{"compound": "ZrUCsTe₅", "space_group": "Pmma", "method": "r²SCAN+rVV10", "largest spin moment within a sphere [μB]": 2.32}
{"compound": "NpEuN₃", "space_group": "Imma", "system": "151Eu Mössbauer spectrum", "method": "r2SCAN", "isomer shift against EuF3 (Eu) [mm/s]": -4.5}